Computed values

Task: estimate the DFT (LDA) result for ordered Ga$_{0.625}$Al$_{0.375}$Se$_{0.75}$S$_{0.25}$ (#156).
Answer: calculated max. energy gap near E$_F$ 0.885 eV and calculated electronic gap between occupied and empty levels 0.885 eV

Task: estimate the MACE-MPA-0 (machine-learned potential) result for thortveitite (Sc2Si2O7) (C2/m).
Answer: bulk modulus B$_0$ 157 GPa

Task: estimate the PET-OMat-S (machine-learned potential) result for a neutral Ge vacancy (site 2 of 3) in Si4Ge3Sn (P3m1) (32-atom cell, from the pure elements).
Answer: defect formation energy 2.57 eV

Q: What does vdW-DF2 give for the (110) surface of MoNi4 (I4/m) (8.1 Å film)?
A: The surface formation energy is 2.07 J/m2.

Q: What does DFT-r2SCAN give for a phosphorus substitutional on sulfur (site 1 of 5) in ordered MoS$_{1.25}$Te$_{0.75}$ (#156) (1 in every 20 substituted) (remark: doubtful: it includes the strain energy of another functional's geometry)?
A: The energy of substitution is 1.47 eV.

Q: What does DFT-PBEsol give for BP (11-20) (#166) (film thickness 9.7 Å)?
A: The EA is 4.99 eV.

Q: What does DFT-PBE give for BaSeS (010) (#9) (film thickness 7.4 Å)?
A: The EA is 2.69 eV.

Q: What does DFT-PBEsol give for In$_6$P$_3$SbAs$_2$ (#157)?
A: The calculated electronic gap between occupied and empty levels is 0.000 eV.

Task: estimate the DFT-PBEsol result for the (11-20) surface of delafossite CuGaO2 (R-3m) (8.9 Å film).
Answer: surface formation energy 1.09 J/m2

Q: What does DFT-PBEsol give for a slab cut parallel to the (001) plane of ZrGeO$_4$ (thickness ~10 Å, Se replacing the outermost O atoms)?
A: The mean nearest-neighbour distance is 1.940 Å, the thickness d from the bottommost to the topmost atom is 11.43 Å and the distance from a substituted site to the nearest host atom in the film is 2.323 Å.

Q: What does HSE03 give for GaInAsBi (#156)?
A: The calculated energy gap is 0.00 eV.

Task: estimate the PBE+D3(BJ) result for a 2D slab of CdI2-type VTe$_2$ (3 monolayers).
Answer: electronic DOS in a window of about ±0.2 eV centered on the Fermi energy 0.658 states/eV per atom, spin polarization around the Fermi energy -5.14 % and maximum local spin moment 0.681 Bohr magnetons